Formula, Space group, Case, Method, Remark, Result, lab value
MoTi3N5, C2/m, -, DFT (r2SCAN), -, atomic volume 9.8 Å³ per atom, -
VMnC, P21212, -, DFT (r2SCAN), -, atomic volume 10.4 Å³ per atom, -
Li2Sc3P3S, P4/mmm, (001) surface, DFT (r2SCAN), -, γ_surf 0.49 J/m2, -
ReMgN3, Fmmm, -, DFT (r2SCAN), -, atomic volume 19.7 Å³ per atom, -
CoMnAsF, Pmmn, -, r2SCAN+rVV10, -, net magnetization 0.00 μB/atom, -
Mn3P2, R32, -, DFT (r2SCAN), -, ρ_calc 4.21 g/cc; energy above the convex hull of competing phases 124 meV/atom; cohesive energy 3.72 eV/atom, Mn3P2 (phase not stated): density 5.12 g/cm³ (291 K)
Fe2Sc(210) surface, Fd-3m, -, DFT (r2SCAN), -, γ_surf 2.12 J/m2, -
SrInRuO5, C2/c, -, r2SCAN+rVV10, -, ρ_calc 5.49 g/cc; energy above the convex hull of competing phases 58 meV/atom; cohesive energy 5.12 eV/atom, -
Mo8O21, C2, -, r2SCAN+U, -, formation enthalpy -1.88 eV/atom, -
Ir3U2Si, P63/mmc, -, DFT (r2SCAN), -, atomic volume 17.1 Å³ per atom, -
Ru2TiO6, P42/mnm, -, hybrid DFT (HSE06), -, K_HSE06 269 GPa; shear modulus calculated with the HSE06 hybrid functional 117 GPa; E (HSE06) 306 GPa, -
W15Sb14, P-3m1, spin polarisation off, r2SCAN+rVV10, -, formation enthalpy 0.10 eV/atom, -
Mn3VNb2(12-32) surface, R-3m, -, DFT (r2SCAN), -, electron work function 3.79 eV, -
TaSrSO7, Cm, -, DFT (r2SCAN), the magnetic order is undecided, net magnetization 0.05 μB/atom, -
InNi3P5, P2/m, -, r2SCAN+rVV10, -, atomic volume 14.7 Å³ per atom, -
CrZr2Ge2C, R-3m, -, DFT (r2SCAN), -, formation enthalpy -0.56 eV/atom, -
V5Na3O12, P-1, element: Na, r2SCAN+U, -, V_avg for complete Na removal 3.78 V, -
Li3O, Pmmn, no spin, DFT (r2SCAN), -, atomic volume 11.2 Å³ per atom, -
Ni9Ge, Cmmm, -, DFT (r2SCAN), -, calculated energy band gap 0.00 eV, -
Rb12GaGe4NbS18, Cm, -, r2SCAN+rVV10, -, formation enthalpy -1.18 eV/atom, -
V4NaO8, C2/m, element: Na, r2SCAN+U, -, average binding energy of sodium to the host lattice 2.59 eV; average voltage for full Na extraction 2.59 V; Na-induced volumetric strain with respect to the empty framework 2.5 %; ΔE vs. competing phases (all Na extracted) -13 meV/atom; largest strain induced by complete sodium deinsertion 1.8 %, -
ordered Mg0.6Zn0.4O, Immm, -, DFT (r2SCAN), -, atomic volume 9.5 Å³ per atom, -
CoMn4, R-3m, -, DFT (r2SCAN), -, ρ_calc 6.96 g/cc; energy above the convex hull of competing phases 62 meV/atom; cohesive energy 3.60 eV/atom; DOS at the Fermi level 0.78 per eV per atom, -
TiHfAg2O5, Cmm2, -, DFT (r2SCAN), -, calculated energy band gap 0.97 eV, -